Simulation summary

Q: What does PBEsol give for a (110) film of Co2AlSi (about 8 Å thick (on the ordered crystal's own axes), with Zn for the outermost Al)?
A: The density of states N(E) averaged over approximately E_F ± 0.2 eV is 0.712 states/eV per atom, the DOS spin polarization near E_F is -12.67 % and the largest on-site spin moment is 0.519 μ_B.

Q: What does HSE06 give for the (311) surface of L12 PtNi₃ (6.5 Å slab)?
A: The density of states N(E) averaged over approximately E_F ± 0.2 eV is 0.237 states/eV per atom, the DOS spin polarization near E_F is 0.09 % and the largest on-site spin moment is 1.247 μ_B.

Q: What does HSE06 give for rhombohedral LaNiSi₂ [R3̄m]?
A: The density of states N(E) averaged over approximately E_F ± 0.2 eV is 0.310 states/eV per atom and the average v_F is 6.754 10⁵ m/s.

Task: estimate the MS-PBEl result for orthorhombic Ti₃AuAl₂ [Cmmm].
Answer: density of states N(E) averaged over approximately E_F ± 0.2 eV 0.923 states/eV per atom

Task: estimate the BEEF-vdW result for the (110) surface of tetragonal YTi₂Co₃ [P4/mmm] (10.5 Å slab).
Answer: density of states N(E) averaged over approximately E_F ± 0.2 eV 0.955 states/eV per atom

Q: What does HSEsol give for the (101) surface of tetragonal Mg₃Zr₄ [I4/mmm] (9.1 Å slab)?
A: The density of states N(E) averaged over approximately E_F ± 0.2 eV is 0.769 states/eV per atom.

Q: What does PBEsol+D3(BJ) give for monoclinic In₂Al [C2/c]?
A: The density of states N(E) averaged over approximately E_F ± 0.2 eV is 0.437 states/eV per atom.

Q: What does HISS give for monoclinic RuCoNi [C2/m]?
A: The density of states N(E) averaged over approximately E_F ± 0.2 eV is 0.280 states/eV per atom, the DOS spin polarization near E_F is -15.96 % and the largest on-site spin moment is 2.075 μ_B.

Task: estimate the r2SCAN result for the (101) surface of tetragonal BaTiPt [P4/nmm] (11.6 Å slab).
Answer: density of states N(E) averaged over approximately E_F ± 0.2 eV 1.252 states/eV per atom

Q: What does MS-B86bl give for a (110) film of NiAl₅ (thickness ≈ 8 Å, Co substituted for the outermost Al)?
A: The density of states N(E) averaged over approximately E_F ± 0.2 eV is 0.556 states/eV per atom, the DOS spin polarization near E_F is -18.86 % and the largest on-site spin moment is 1.727 μ_B.

Task: estimate the MS-PBEl result for the (100) surface of tetragonal BaIr₂As₂ [I4/mmm] (4.0 Å slab).
Answer: density of states N(E) averaged over approximately E_F ± 0.2 eV 0.932 states/eV per atom

Task: estimate the r2SCAN result for the (100) surface of tetragonal RhAg₂Zn₅ [I4/mmm] (7.8 Å slab) (remark: doubtful).
Answer: density of states N(E) averaged over approximately E_F ± 0.2 eV 0.251 states/eV per atom

Task: estimate the optB88-vdW result for tetragonal BaGaSbF [P4/nmm].
Answer: density of states N(E) averaged over approximately E_F ± 0.2 eV 0.183 states/eV per atom

Q: What does HSE12s give for the (010) surface of monoclinic HfZrW₂C₄ [C2/m] (6.3 Å slab) (remark: doubtful)?
A: The density of states N(E) averaged over approximately E_F ± 0.2 eV is 0.406 states/eV per atom.

Q: What does r2SCAN give for tetragonal AgSO₄ [I4̄]?
A: The density of states N(E) averaged over approximately E_F ± 0.2 eV is 0.610 states/eV per atom.

Task: estimate the PBEsol result for the (110) surface of orthorhombic CePt [Cmcm] (3.6 Å slab).
Answer: density of states N(E) averaged over approximately E_F ± 0.2 eV 4.688 states/eV per atom, DOS spin polarization near E_F 79.50 % and largest on-site spin moment 0.856 μ_B